DFT results

At the rMS-RPBEl level, the (001) In$_{2}$RhBa surface in Cmcm (film thickness 8.0 Å) shows an electronic DOS in a window of about ±0.2 eV centered on the Fermi energy of 0.583 states/eV per atom.

According to HSEsol, an isolated sheet of InGeTe$_{3}$ in R-3 (2-layer) has a calculated E$_{g}$ of 1.38 eV.